Within r2SCAN+U, BiNiV2O8 [P-3m1] is found to have a V 3d electron count per atom (filled states) of 2.9, a DOS-weighted average of E − E_VBM over occupied V 3d states of -3.50 eV, an O 2p electron count per atom (filled states) of 4.8 and a DOS-weighted average of E − E_VBM over occupied O 2p states of -2.78 eV. AlCoGa [Pnma, No. 62] was studied in DFT (r2SCAN), where its Co 3d electron count per atom (filled states) equals 8.1, its mean energy of the filled cobalt 3d states measured from the Fermi level equals -1.69 eV, its Ga 4s electron count per atom (filled states) equals 1.1, its mean energy of the filled gallium 4s states measured from the Fermi level equals -6.92 eV, its Ga 4p electron count per atom (filled states) equals 2.2 and its mean energy of the filled gallium 4p states measured from the Fermi level equals -3.54 eV. Within r2SCAN+rVV10, AcBr₂NaO [P4/nmm, No. 129] is found to have a Br 4p electron count per atom (filled states) of 5.5 and a DOS-weighted average of E − E_VBM over occupied Br 4p states of -1.16 eV. Within r2SCAN+rVV10, TiGeTe [P4/nmm] is found to have a Ti 3d electron count per atom (filled states) of 2.9, a mean energy of the filled titanium 3d states measured from the Fermi level of -2.10 eV, a Ge 4s electron count per atom (filled states) of 1.4, a mean energy of the filled germanium 4s states measured from the Fermi level of -8.93 eV, a Ge 4p electron count per atom (filled states) of 2.8 and a Te 5s electron count per atom (filled states) of 1.8. Within DFT (r2SCAN), B₅CdF₃O₇ [Cmc2₁, No. 36] is found to have a F 2p electron count per atom (filled states) of 5.6 and a DOS-weighted average of E − E_VBM over occupied F 2p states of -3.58 eV. MgCr2Pd8 [C2/m] was studied in DFT (r2SCAN), where its Cr 3d electron count per atom (filled states) equals 4.8, its mean energy of the filled chromium 3d states measured from the Fermi level equals -1.81 eV, its Pd 4d electron count per atom (filled states) equals 9.4 and its mean energy of the filled palladium 4d states measured from the Fermi level equals -2.73 eV. V2Co3B2 [Cmmm] was studied in DFT (r2SCAN), where its V 3d electron count per atom (filled states) equals 3.9, its mean energy of the filled vanadium 3d states measured from the Fermi level equals -2.73 eV, its Co 3d electron count per atom (filled states) equals 7.7, its mean energy of the filled cobalt 3d states measured from the Fermi level equals -2.85 eV, its B 2p electron count per atom (filled states) equals 2.7 and its mean energy of the filled boron 2p states measured from the Fermi level equals -5.00 eV. Within r2SCAN+rVV10, LaInTe2 [Amm2] is found to have a Te 5s electron count per atom (filled states) of 1.7, a DOS-weighted average of E − E_VBM over occupied Te 5s states of -11.51 eV, a Te 5p electron count per atom (filled states) of 4.4 and a DOS-weighted average of E − E_VBM over occupied Te 5p states of -3.05 eV. Cl₅CsHgPb [C2/c, No. 15] was studied in r2SCAN+rVV10, where its Cs 5p electron count per atom (filled states) equals 6.0, its DOS-weighted average of E − E_VBM over occupied Cs 5p states equals -6.63 eV, its Pb 6s electron count per atom (filled states) equals 2.0, its DOS-weighted average of E − E_VBM over occupied Pb 6s states equals -5.99 eV, its Pb 6p electron count per atom (filled states) equals 1.2 and its Hg 5d electron count per atom (filled states) equals 10. rhombohedral perovskite lanthanum aluminium oxide was studied in DFT (r2SCAN), where its La 5d electron count per atom (filled states) equals 1.1, its DOS-weighted average of E − E_VBM over occupied La 5d states equals -2.56 eV, its La 4f electron count per atom (filled states) equals 0.2, its DOS-weighted average of E − E_VBM over occupied La 4f states equals -1.60 eV, its Al 3p electron count per atom (filled states) equals 0.6 and its DOS-weighted average of E − E_VBM over occupied Al 3p states equals -3.87 eV. Within r2SCAN+rVV10, C₁₀H₂F₄O₂S [P1̄, No. 2] is found to have a S 3p electron count per atom (filled states) of 3.7, a DOS-weighted average of E − E_VBM over occupied S 3p states of -3.78 eV, a F 2p electron count per atom (filled states) of 5.1 and a DOS-weighted average of E − E_VBM over occupied F 2p states of -6.86 eV. Br₅GaK₂Sr [Cmc2₁, No. 36] was studied in r2SCAN+rVV10, where its K 3p electron count per atom (filled states) equals 6.0, its DOS-weighted average of E − E_VBM over occupied K 3p states equals -13.42 eV, its Ga 4s electron count per atom (filled states) equals 1.9, its DOS-weighted average of E − E_VBM over occupied Ga 4s states equals -3.31 eV, its Ga 4p electron count per atom (filled states) equals 0.9 and its Br 4p electron count per atom (filled states) equals 5.7. Fe₈InTa₃ [P3m1, No. 156] was studied in DFT (r2SCAN), where its In 5p electron count per atom (filled states) equals 2.7 and its mean energy of the filled indium 5p states measured from the Fermi level equals -3.76 eV. Within DFT (r2SCAN), As₂PdTi₆ [P6̄2m, No. 189] is found to have an As 4p electron count per atom (filled states) of 3.9 and a mean energy of the filled arsenic 4p states measured from the Fermi level of -4.14 eV. InTaZn₂ [P4/mmm, No. 123] was studied in DFT (r2SCAN), where its Ta 5d electron count per atom (filled states) equals 4.8, its mean energy of the filled tantalum 5d states measured from the Fermi level equals -2.35 eV, its Zn 3d electron count per atom (filled states) equals 9.9, its mean energy of the filled zinc 3d states measured from the Fermi level equals -7.83 eV, its In 5s electron count per atom (filled states) equals 1.3 and its mean energy of the filled indium 5s states measured from the Fermi level equals -7.02 eV. Within r2SCAN+rVV10, ClS₃Te₂ [P1̄, No. 2] is found to have a Te 5s electron count per atom (filled states) of 1.9, a DOS-weighted average of E − E_VBM over occupied Te 5s states of -11.30 eV, a Te 5p electron count per atom (filled states) of 3.3, a S 3p electron count per atom (filled states) of 4.4, a DOS-weighted average of E − E_VBM over occupied S 3p states of -3.20 eV and a Cl 3p electron count per atom (filled states) of 5.5. C₃Nb₂V₄Zn₃ [C2/c, No. 15] was studied in DFT (r2SCAN), where its Nb 4d electron count per atom (filled states) equals 4.3, its mean energy of the filled niobium 4d states measured from the Fermi level equals -2.77 eV, its V 3d electron count per atom (filled states) equals 4.0, its mean energy of the filled vanadium 3d states measured from the Fermi level equals -2.51 eV, its Zn 3d electron count per atom (filled states) equals 9.9 and its mean energy of the filled zinc 3d states measured from the Fermi level equals -7.21 eV. Ni₄PtRh₄ [I4/mmm, No. 139] was studied in DFT (r2SCAN), where its Ni 3d electron count per atom (filled states) equals 8.7, its mean energy of the filled nickel 3d states measured from the Fermi level equals -2.16 eV, its Rh 4d electron count per atom (filled states) equals 8.2, its mean energy of the filled rhodium 4d states measured from the Fermi level equals -3.02 eV, its Pt 5d electron count per atom (filled states) equals 8.9 and its mean energy of the filled platinum 5d states measured from the Fermi level equals -3.89 eV. BBiS₄Sr [C2/m, No. 12] was studied in r2SCAN+rVV10, where its Bi 6s electron count per atom (filled states) equals 1.9, its DOS-weighted average of E − E_VBM over occupied Bi 6s states equals -9.96 eV, its Bi 6p electron count per atom (filled states) equals 2.2, its B 2p electron count per atom (filled states) equals 2.3, its S 3p electron count per atom (filled states) equals 4.7 and its DOS-weighted average of E − E_VBM over occupied S 3p states equals -2.28 eV. Within DFT (r2SCAN), Sc2Fe3Co [P63/mmc] is found to have a Sc 3d electron count per atom (filled states) of 2.0, a mean energy of the filled scandium 3d states measured from the Fermi level of -1.72 eV, a Fe 3d electron count per atom (filled states) of 6.8, a mean energy of the filled iron 3d states measured from the Fermi level of -2.45 eV, a Co 3d electron count per atom (filled states) of 7.8 and a mean energy of the filled cobalt 3d states measured from the Fermi level of -2.42 eV. Ir₃La₆Te [P2₁/m, No. 11] was studied in DFT (r2SCAN), where its La 5d electron count per atom (filled states) equals 2.1, its mean energy of the filled lanthanum 5d states measured from the Fermi level equals -2.35 eV, its La 4f electron count per atom (filled states) equals 0.2, its mean energy of the filled lanthanum 4f states measured from the Fermi level equals -2.39 eV, its Ir 5d electron count per atom (filled states) equals 8.0 and its mean energy of the filled iridium 5d states measured from the Fermi level equals -2.76 eV. Ba₂Cu₁₂Zn₅ [R3̄m, No. 166] was studied in DFT (r2SCAN), where its Ba 5p electron count per atom (filled states) equals 6.0, its mean energy of the filled barium 5p states measured from the Fermi level equals -13.31 eV, its Cu 3d electron count per atom (filled states) equals 9.8, its mean energy of the filled copper 3d states measured from the Fermi level equals -3.03 eV, its Zn 3d electron count per atom (filled states) equals 10 and its mean energy of the filled zinc 3d states measured from the Fermi level equals -7.65 eV. C₁₂H₁₁NO₆ [P1̄, No. 2] was studied in r2SCAN+rVV10, where its N 2p electron count per atom (filled states) equals 1.9 and its DOS-weighted average of E − E_VBM over occupied N 2p states equals -7.59 eV. Within r2SCAN+rVV10, C₇H₈Cu₂N₁₆ [P1̄, No. 2] is found to have a H 1s electron count per atom (filled states) of 0.7 and a DOS-weighted average of E − E_VBM over occupied H 1s states of -7.16 eV. Within DFT (r2SCAN), PuPt4Ag [F-43m] is found to have an Ag 4d electron count per atom (filled states) of 9.8 and a mean energy of the filled silver 4d states measured from the Fermi level of -4.27 eV. C₁₆H₁₉ClFN [P1̄, No. 2] was studied in r2SCAN+rVV10, where its Cl 3p electron count per atom (filled states) equals 5.7, its DOS-weighted average of E − E_VBM over occupied Cl 3p states equals -0.27 eV, its F 2p electron count per atom (filled states) equals 5.4 and its DOS-weighted average of E − E_VBM over occupied F 2p states equals -4.55 eV. BiI₃Sb₂Sr₆ [C2/m, No. 12] was studied in r2SCAN+rVV10, where its Bi 6s electron count per atom (filled states) equals 1.8, its DOS-weighted average of E − E_VBM over occupied Bi 6s states equals -9.33 eV, its Bi 6p electron count per atom (filled states) equals 5.0, its DOS-weighted average of E − E_VBM over occupied Bi 6p states equals -0.65 eV, its Sb 5s electron count per atom (filled states) equals 1.8 and its DOS-weighted average of E − E_VBM over occupied Sb 5s states equals -7.76 eV. CuIrSr [Imma, No. 74] was studied in DFT (r2SCAN), where its Ir 5d electron count per atom (filled states) equals 8.4, its mean energy of the filled iridium 5d states measured from the Fermi level equals -2.53 eV, its Cu 3d electron count per atom (filled states) equals 9.8 and its mean energy of the filled copper 3d states measured from the Fermi level equals -3.11 eV. Within DFT (r2SCAN), As₃SbSc₈Te₄ [R3̄m, No. 166] is found to have an As 4s electron count per atom (filled states) of 1.6, a mean energy of the filled arsenic 4s states measured from the Fermi level of -11.56 eV, an As 4p electron count per atom (filled states) of 4.1, a mean energy of the filled arsenic 4p states measured from the Fermi level of -3.48 eV, a Te 5s electron count per atom (filled states) of 1.7 and a mean energy of the filled tellurium 5s states measured from the Fermi level of -12.39 eV. BiCmV₂O₈ [I4̄m2, No. 119] was studied in DFT (r2SCAN), where its occupation number n_5f per Cm atom equals 7.1, its mean energy of filled Cm 5f states referenced to the top of the valence band equals -0.53 eV, its V 3d electron count per atom (filled states) equals 2.9, its DOS-weighted average of E − E_VBM over occupied V 3d states equals -3.65 eV, its O 2p electron count per atom (filled states) equals 4.8 and its DOS-weighted average of E − E_VBM over occupied O 2p states equals -2.68 eV. C₁₂H₁₂ClNO₃ [P1̄, No. 2] was studied in r2SCAN+rVV10, where its C 2p electron count per atom (filled states) equals 2.7, its DOS-weighted average of E − E_VBM over occupied C 2p states equals -4.86 eV, its H 1s electron count per atom (filled states) equals 0.7, its DOS-weighted average of E − E_VBM over occupied H 1s states equals -5.48 eV, its O 2p electron count per atom (filled states) equals 4.5 and its DOS-weighted average of E − E_VBM over occupied O 2p states equals -3.53 eV. InY₅Zn₂ [I4/mcm, No. 140] was studied in DFT (r2SCAN), where its Y 4d electron count per atom (filled states) equals 2.1, its mean energy of the filled yttrium 4d states measured from the Fermi level equals -1.24 eV, its Zn 3d electron count per atom (filled states) equals 9.9, its mean energy of the filled zinc 3d states measured from the Fermi level equals -7.04 eV, its In 5s electron count per atom (filled states) equals 1.2 and its mean energy of the filled indium 5s states measured from the Fermi level equals -5.54 eV.